Q: What does PET-OMat-S (machine-learned potential) give for orthorhombic Cs2SnBrI3 (Immm)?
A: The volume is 52 Å³/atom.

Q: What does WC give for orthorhombic Cu2SnSeTe2 (Cmc21)?
A: The computed band gap is 0.0 eV.

Task: estimate the hybrid DFT (HSE06) result for hexagonal ScZn2 (P63/mmc).
Answer: density of states within about 0.4 eV of the Fermi level 0.564 states/eV per atom

Q: What does hybrid DFT (HSE06) give for a (110)-oriented surface of tetragonal MoPt2Cu (P4/mmm) (film 7.8 angstroms in thickness)?
A: The density of states within about 0.2 eV of the Fermi level is 0.607 states/eV per atom.